Simulation summary

Calculations on Mn2RuSn (F-43m) (spins parallel) with r²SCAN yield a magnetic moment of 2.00 μB per atom.

With r²SCAN, we obtain for TaIrCo4 (F-43m) (+0.75% biaxial strain in the (001) plane) a magnetic moment of 1.25 μB per atom.